## Sc<sub>6</sub>S<sub>2</sub>Se<sub>2</sub>Te<sub>5</sub> in #12
r2SCAN+D3(BJ) results
reciprocal of the direction-averaged inverse hole effective mass: 0.323 m0